tetragonal TcTi$_3$O in P4/nmm, no. 129 was studied in GGA-PBEsol, where its modulus of rigidity (G) equals 85 GPa and its elastic modulus equals 221 GPa.
Within r²SCAN+rVV10, for the best-conducting or the mean polarisation, cubic Cu$_4$MgLi$_7$Ge$_4$ in P$\bar{4}$3m, no. 215 is found to have a lowest plasmon energy ħω_p (highest-conductivity or averaged polarization) of 2.08 eV.
Within DD-r²SCANH with spin-orbit coupling, InPSe2S2 in P1 is found to have an energy by which the lowest direct gap exceeds the band gap with the DD-r2SCANH functional of 0.24 eV.
Ge3As2Te6 in Cm was studied in rev-vdW-DF2, where its energy relative to the most stable decomposition products equals 4 meV per atom.
Within HSE, monoclinic TiAgLiO$_3$ in C2/c, no. 15 is found to have a calculated minimum vertical gap between the valence and conduction bands of 2.16 eV, a calculated fundamental gap including spin–orbit effects of 2.10 eV, a calculated density of 5.45 g/cm^3 and an energy relative to the most stable decomposition products of 212 meV per atom.
Within r²SCAN+rVV10, rhombohedral Y$_2$LaCa$_3$Se$_2$S$_3$I$_2$ in R3m, no. 160 is found to have an optical transmission window width above the lowest-energy plasmon of 0.02 eV, a width of the spectral range with hyperbolic behavior of 0.47 eV, a C*$_{ab}$ of 11, a CIELAB L* of 31, an a* (redness/greenness) of 10 and a b* color value (+ yellow, − blue) of -5.
Within Boltzmann equation in r²SCAN, rhombohedral Nb$_2$Au$_3$Cu$_3$Se$_8$ in R3m, no. 160 (temperature: 300) is found to have an isotropic average of the lattice thermal conductivity tensor at 300 K (Boltzmann transport, r2SCAN meta-GGA) of 0.53 W/(m K), a lattice thermal conductivity along the least conductive direction at 300 K (BTE, r2SCAN) of 0.50 W/(m K), a κ$_L$,max/κ$_L$,min at 300 K (r2SCAN, BTE) of 1.19, an average relative linewidth ⟨Γ/ω⟩ at 300 K from the r2SCAN phonon Boltzmann equation of 4.27 % and a Wigner coherence term as a fraction of the total lattice thermal conductivity at 300 K (r2SCAN, Boltzmann transport) of 15.68 %.
Within r²SCAN, tetragonal Ni$_2$TiSc in P4/mmm, no. 123 is found to have an electrical resistivity at 300 K of 37 micro-ohm cm.